First-principles data

TaNbO₅ (space group C2/m), under uniaxial strain of -3.6% in the [010] direction | SevenNet-l3i5+D3(BJ) (machine-learned potential) | atomic volume 13.7 Å³ per atom
WTi₃O₈ (space group C2/m) | AM05 (remark: doubtful: the result may owe much to the strain of another method's geometry) | spin polarization near E_F 3.43 % | maximum spin magnetic moment on a single atom 0.090 μB
Ba₂BiNbO₆ (space group Amm2) | DFT-PBE (remark: doubtful) | hole conductivity effective mass (directional harmonic mean) 0.232 m_e
ordered Al₀.₇₅In₀.₂₅ (space group I4/mmm) | RPBE | D(E) averaged from about 0.2 eV below to about 0.2 eV above E_F 0.466 states/eV per atom | mean Fermi velocity ⟨v_F⟩ 13.90 10⁵ m/s
InAl₂BN₄ (space group Pm) | optB88-vdW (remark: doubtful: it includes the strain energy of another functional's geometry) | heat of formation -0.91 eV atom⁻¹
SbVP₂Cl₂ (space group P6̄m2) | PBE+D3(BJ) | magnetization M 0.04 μ_B/atom
Al4Te2SeS (space group P3m1) | PBE+D3(BJ) | heat of formation -0.48 eV atom⁻¹
Ga₃AlN₂Sb₂ (space group Pmm2) | DFT-PBEsol | unit-cell parameter a 3.176 angstrom | b-axis lattice constant 4.031 angstrom | cell length c 11.55 angstrom | density 5.703 g cm⁻³ | mean NN distance 2.146 angstrom